Calculated properties

formula & space group & system & observed & method & remark & result \\
\hline
cubic perovskite CaCsBr3 & Pm-3m & - & - & HSE06@PBE & - & computed minimum direct energy gap 5.910 eV \\
AlCaLiF6 (LiCAF) & - & - & optical gap = 10.7 eV (optical absorption edge) & HSE06@PBE & - & computed band gap 9.87 eV \\
Sn3Zr3N8 & R-3m & - & - & HSE06@PBE & - & computed band gap 2.97 eV \\
ordered Ge0.0625Si0.9375 & Amm2 & biaxially strained by -2.4% in the (010) plane & - & GFN1-xTB (tight binding) & - & average volume per atom 21.5 Å3/atom \\
HfBaGe2Cl & Cc & ε_[100] = +2.4%, uniaxial & - & MS2 & - & DOS near EF (about ±0.2 eV) 0.336 states/eV per atom \\
InAuSSe & R3m & - & - & LDA & - & DOS near EF (about ±0.2 eV) 0.468 states/eV per atom; average Fermi velocity 5.736 10⁵ m/s \\
FePt2Ni & P4/mmm & - & - & TPSS & - & DOS near EF (about ±0.2 eV) 0.686 states/eV per atom; average Fermi velocity 3.990 10⁵ m/s; spin polarization around the Fermi energy -53.71 %; highest spin moment of any atom 3.365 Bohr magnetons \\
ordered Sn0.1Ge0.2Si0.7 & R3m & - & - & GFN1-xTB (tight binding) & - & average volume per atom 23.3 Å3/atom \\
Zr3HfO8 & Pmm2 & -1.5% uniaxial strain along [100] & - & PBEsol & - & largest Hf–ligand distance in the first coordination shell 2.069 Å; average transverse strain 0.523 % \\
AlScO3 & R3c & - & - & PBEsol & doubtful & conduction-band effective mass 2.86 mₑ \\
rock-salt KBr & Fm-3m & - & electron mass = 0.7 m_e (polaron mass, low temperature, cyclotron resonance) & WC & - & conduction-band effective mass 0.38 mₑ \\
Ba2PSbO6 & Fm-3m & - & - & PBE & - & average volume per atom 13.5 Å3/atom \\
CeTe3 & - & free-standing 2D crystal, under an in-plane biaxial strain of -2% & - & r²SCAN+rVV10 & - & highest spin moment of any atom 0.847 Bohr magnetons \\
Ni4FeYSe8 & F-43m & at a pressure of 1.5 GPa & - & PBE & - & magnetic moment per atom 0.05 μB per atom \\
Ni2CdO4 & I41/amd & - & - & PBE+U & - & magnetic moment per atom 0.29 μB per atom \\
NaCrO2 & C2/m & at 8 GPa & - & PBEsol & - & largest O–ligand distance in the first coordination shell 1.982 Å; (V − V0)/V0 -5.315 % \\
ordered K0.5Na0.5NbO3 & R3 & - & - & PBEsol & - & formation enthalpy -2.62 eV atom⁻¹ \\
Zr2HfLa4O12 & R-3 & ε_[11-20] = +1%, uniaxial & - & PET-OMat-S (machine-learned potential) & - & average volume per atom 14.0 Å3/atom \\
ZnMg2S3 & Immm & - & - & PBE & - & computed minimum direct energy gap 1.561 eV \\
Zn3PBi & Pmm2 & - & - & PBE+D3 & doubtful: it includes the strain energy of another functional's geometry & formation enthalpy 0.07 eV atom⁻¹ \\
ordered ZnS0.5Te0.5 & P3m1 & biaxially strained by -2.25% in the (11-20) plane, cell otherwise fixed & - & PET-OMat-S (machine-learned potential) & - & strain energy per atom 9.704 meV per atom; average in-plane stress (tensile positive) -2.942 GPa \\
Co4ScSi & P-6m2 & - & - & r2SCAN & - & DOS near EF (about ±0.2 eV) 0.661 states/eV per atom; spin polarization around the Fermi energy -33.29 %; highest spin moment of any atom 1.813 Bohr magnetons \\
β-RuTa & - & - & - & r2SCAN & - & DOS near EF (about ±0.2 eV) 1.461 states/eV per atom; average Fermi velocity 3.384 10⁵ m/s; energy difference ΔE with respect to the P4/mmm phase 38.01 meV per atom \\
double perovskite NbScBa2O6 & Fm-3m & - & - & PBE & - & average volume per atom 14.2 Å3/atom \\
ordered In0.5Ga0.5As0.5P0.5 & Pmm2 & - & - & PBE & doubtful: the gap is so narrow that the bands may be crossed or inverted & computed minimum direct energy gap 0.080 eV \\
W2VCsO9 & Cccm & - & - & PBE+U & - & magnetic moment per atom 0.00 μB per atom \\
ScGa2AlO6 & R3 & on the lattice of ScIn2AlO6 & - & SevenNet-l3i5 (machine-learned potential) & - & modulus of rigidity (Hill average) 34.67 GPa; aggregate Young's modulus Y (VRH) 94.38 GPa; second-order elastic constant C11 207.8 GPa; second-order elastic constant C12 109.9 GPa; second-order elastic constant C13 70.55 GPa; second-order elastic constant C33 139.7 GPa \\
ZrTaC2 & R-3m & - & - & PBE & - & average volume per atom 12.0 Å3/atom \\
Zr2Se3Te & P-3m1 & - & - & PBEsol & doubtful: it includes the strain energy of another functional's geometry & formation enthalpy -1.23 eV atom⁻¹ \\
TaBiCs4Cl12 & R-3m & - & - & PBE+D3(BJ) & doubtful & conduction-band effective mass 3.80 mₑ \\
TaWSi & Cmcm & - & - & LDA & - & density 14.18 g/cm^3; mean nearest-neighbor separation 2.621 Å; unit-cell edge length a 4.403 Å; length of lattice vector b 9.143 Å; lattice parameter c 4.572 Å; average nearest-neighbor distance at the 10-coordinate Ta site 2.783 Å \\
HfWS3Te & P3m1 & at a pressure of 1 GPa & - & PBE+D3(BJ) & - & average volume per atom 20.4 Å3/atom \\